Computed values

W at the Σ3 (110) twist grain boundary in bcc Mo, substituting for Mo, 1.19 solute atoms per nm² by LAK + Landauer transport (remark: the same calculation in r2SCAN missed its lab check on pure metals' clean boundaries; the solute hardly binds there; the solute's site lies off the boundary plane; may not be converged) → added area-specific resistance vs. the undoped boundary 0.012 fΩ m², specific resistance (resistance × area) 0.804 fΩ m², average electron reflection coefficient 47.2 %, Landauer conductance per unit cross-sectional area 0.5873 ×10¹⁵ S/m²
H solute at the Cu Σ5(310)[001] STGB (fcc), interstitial site, solute coverage 2.47 atoms/nm² by PBEsol + Landauer transport (remark: the same calculation in r2SCAN missed its lab check on pure metals' clean boundaries; may not be converged) → added area-specific resistance vs. the undoped boundary 0.044 fΩ m², specific resistance (resistance × area) 0.195 fΩ m², average electron reflection coefficient 18.3 %, Landauer conductance per unit cross-sectional area 0.9371 ×10¹⁵ S/m²